* hydroxylated α-Al2O3(0001), with 15.3 bridging OH per nm², C atom (in C8H8O2Ru; bonded to 2 H and 2 C; one of 2 alike) of the adsorbed product of the step Ru(chd)(CO)3 → Ru(chd)(CO)2* + CO (chd = 1,3-cyclohexadiene), coverage 0.73 per nm²: r²SCAN+rVV10 (remark: the product may have lower forms) shortest bond length C-H 1.09 Å, longest bond length C-H 1.10 Å, shortest bond length C-C 1.52 Å, longest bond length C-C 1.54 Å, height above the adsorbate-free surface's top heavy atom 5.2 Å